First-principles data

an O vacancy with added N near the interface of amorphous HfO2 on amorphous InGa3Zn2O8, 1.0 Å into the amorphous HfO2 from interface 1 by HSE06 (remark: one site in one model; a metastable level; the defect moves or rebonds away from this site; includes a wider rearrangement of the stack; this method missed its lab check) -> E_t − E_v (+4/+3), a-InGa3Zn2O8 2.76 eV, E_t − E_v (+3/+2), a-InGa3Zn2O8 2.78 eV, E_t − E_v (+2/+1), a-InGa3Zn2O8 2.41 eV